First-principles data

Crystal; Case; Functional; Remark; ⁷¹Ga NMR quadrupolar coupling parameter C_Q [MHz]; η_Q
amorphous InGaZnO4 (a-InGaZnO4); "Ga atom (neighbours O at 1.91, 1.95, 2.06 and 2.06 Å; H at 1.57 Å; nearest metal Ga at 2.94 Å; 1.57 Å from the defect) at an O vacancy holding one H (charge +1; as H on metal; the missing O was bonded to 2 Ga and 1 Zn; nearest metals Ga at 1.9 Å, Zn at 2.4 Å, Ga at 2.9 Å, Ga at 3.0 Å and In at 3.5 Å)"; r2SCAN meta-GGA; "such values missed their lab check; a learned potential made the glass"; -21.5; 0.64